Computed values

molecular N2 interstitial defect in a-InGaZnO4, charge 0, as an N2 molecule, with N bonded to In at 2.54 Å, and N bonded to no metal by r²SCAN (remark: a learned potential made the glass) → length of the N-N bond 1.099 Å, highest local vibrational mode frequency of the defect (harmonic, frozen host) 2322 1/cm, average Bader charge of those N atoms -0.07 e